{"formula": "InGaS₃", "case": "atomically thin sheet, on the lattice of InGaSe3", "xc": "PBEsol+SOC", "remark": "doubtful", "ionization potential (IP) [eV]": 7.06}
{"formula": "MoW₃S₂Se₆", "case": "atomically thin sheet, -1% biaxial strain in its plane", "xc": "DFT (PBE)", "remark": "doubtful", "ionization potential (IP) [eV]": 5.35}
{"formula": "SnO", "case": "sheet", "xc": "HSE06@PBE", "ionization potential (IP) [eV]": 5.72}
{"formula": "GeSb₂Se₄", "case": "atomically thin sheet", "xc": "r2SCAN+rVV10", "remark": "doubtful", "ionization potential (IP) [eV]": 4.98}
{"formula": "Ge2SSe", "case": "sheet, +0.5% biaxial strain in its plane", "xc": "HSE06 hybrid DFT", "ionization potential (IP) [eV]": 4.62}
{"formula": "GaGeTe", "case": "sheet", "xc": "DFT-LDA", "ionization potential (IP) [eV]": 5.19}
{"formula": "Bi₂As₂SeTe₅", "case": "atomically thin sheet", "xc": "rSCAN", "remark": "doubtful", "ionization potential (IP) [eV]": 5.09}
{"formula": "Ga₂SeS", "case": "atomically thin sheet", "xc": "HSE06 hybrid DFT", "remark": "doubtful", "ionization potential (IP) [eV]": 6.69}
{"formula": "PtAsF", "case": "sheet", "xc": "r2SCAN meta-GGA", "remark": "doubtful", "ionization potential (IP) [eV]": 6.33}
{"formula": "WMoS₄", "case": "atomically thin sheet, +1% biaxial strain in its plane", "xc": "DFT (PBE)", "ionization potential (IP) [eV]": 5.77}
{"formula": "Sb₂S₃", "case": "atomically thin sheet, -1% biaxial strain in its plane", "xc": "PBEsol+D3", "ionization potential (IP) [eV]": 5.86}
{"formula": "TiSnS4", "case": "sheet", "xc": "SCAN", "ionization potential (IP) [eV]": 6.76}
{"formula": "WMoSe₄", "case": "atomically thin sheet, +2.4% uniaxial strain in its plane, at right angles to a shortest lattice vector", "xc": "DFT (PBEsol)", "ionization potential (IP) [eV]": 5.30}
{"formula": "HfZrSnS6", "case": "sheet, -1.2% biaxial strain in its plane", "xc": "HSE06 hybrid DFT", "ionization potential (IP) [eV]": 7.16}
{"formula": "Bi₂InSbTe₆", "case": "atomically thin sheet", "xc": "DFT-LDA", "remark": "doubtful", "ionization potential (IP) [eV]": 5.49}
{"formula": "GeBi₂Se₂Te₂", "case": "atomically thin sheet", "xc": "DFT (PBE)", "remark": "doubtful", "ionization potential (IP) [eV]": 4.65}
{"formula": "PdSeO₃", "case": "atomically thin sheet, +3% biaxial strain in its plane", "xc": "DFT (PBEsol)", "ionization potential (IP) [eV]": 5.49}
{"formula": "Bi₂Se₂Te", "case": "atomically thin sheet, +1.5% biaxial strain in its plane", "xc": "PBEsol+D3(BJ)", "ionization potential (IP) [eV]": 5.90}
{"formula": "NbReS₄", "case": "atomically thin sheet, +4.8% biaxial strain in its plane", "xc": "DFT (PBE)", "ionization potential (IP) [eV]": 5.49}
{"formula": "CuI", "case": "atomically thin sheet", "xc": "DFT (PBE)", "ionization potential (IP) [eV]": 4.77}
{"formula": "ZrPtS₂Se₂", "case": "atomically thin sheet, -0.75% biaxial strain in its plane", "xc": "DFT-LDA", "remark": "doubtful", "ionization potential (IP) [eV]": 5.55}
{"formula": "ZrSnS₄", "case": "atomically thin sheet, on the lattice of TiSnS4", "xc": "DFT (PBE)", "ionization potential (IP) [eV]": 6.31}
{"formula": "WMoS₂Se₂", "case": "atomically thin sheet, +0.75% biaxial strain in its plane", "xc": "HSE06@PBE", "ionization potential (IP) [eV]": 5.64}
{"formula": "GaBCO", "case": "atomically thin sheet, on the lattice of AlBCO", "xc": "HSE06 hybrid DFT", "remark": "doubtful", "ionization potential (IP) [eV]": 6.92}